Simulation summary

According to rev-vdW-DF2, subsurface P_i in WSi<sub>2</sub>(112) (tetragonal, Si termination) (energetically most favourable site 2.15–4.3 Å into the slab, at 1.2 P atoms per square nanometre) (remark: metastable, as a structure with a displaced host atom lies over 1 eV lower) has a ν<sub>min</sub>(P) (lowest of 3 modes, fixed host) of 215 1/cm, an intermediate frequency among the three frozen-host vibrational modes of the phosphorus atom of 345 1/cm and a P vib. freq. (fixed host, max. of 3 modes) of 602 1/cm.
At the rev-vdW-DF2 level, subsurface interstitial P under the Si/Ti-terminated TiSi(210) surface (axes b < c < a, 1.0 P atoms/nm², most stable site 2.15 to 4.3 Å deep) (remark: metastable, as a structure with a displaced host atom lies over 1 eV lower) shows a ν<sub>min</sub>(P) (lowest of 3 modes, fixed host) of 275 1/cm, an intermediate frequency among the three frozen-host vibrational modes of the phosphorus atom of 367 1/cm and a P vib. freq. (fixed host, max. of 3 modes) of 400 1/cm.